MgZnGeO4 (space group Imma) by HSE → calculated bandgap 3.9 eV
cubic NaRaIrH6 (space group F-43m), (110) surface, 11.2 Å slab by HSE → calculated bandgap 4.2 eV